Simulation summary

SrPd2As2 (space group I4/mmm), (112) surface by r²SCAN+rVV10 -> work function 3.95 eV
PdSrTl2 (space group Cmcm), (170) face by r2SCAN -> work function 3.21 eV
SnTa (space group Immm), (011) face by r2SCAN -> work function 4.31 eV
Mg6Ni (space group P-1), (010) surface, no spin by r2SCAN -> work function 3.57 eV
Cu4Si2Y (space group Cmmm), (130) face by r2SCAN -> work function 4.06 eV
B2 CdNd, (111) face by r2SCAN -> work function 3.08 eV
fluorite-type AuGa2, (331) face by r2SCAN -> work function 4.44 eV
AlMn3 (space group Fm-3m), (210) face by r2SCAN -> work function 4.11 eV
NaRh4As12 (space group Im-3), (100) surface by PBEsol -> work function 4.73 eV
CaGeZn (space group P63/mmc), (0001) face by r2SCAN -> work function 1.71 eV
TmNiC2 (space group Amm2), (100) surface, no spin by r2SCAN -> work function 3.31 eV
Ti3N2 (space group Immm), (010) surface by r2SCAN -> work function 3.40 eV
Ni3Si2Y (space group C2/m), (11-3) face by r2SCAN -> work function 4.27 eV
AlN3Zr4 (space group P63/mmc), (10-12) face by r²SCAN+rVV10 -> work function 3.13 eV
A15 AlNb3, (111) face by r2SCAN -> work function 3.85 eV
Sc2C (space group P-3m1), (01-13) surface by r²SCAN+rVV10 -> work function 3.37 eV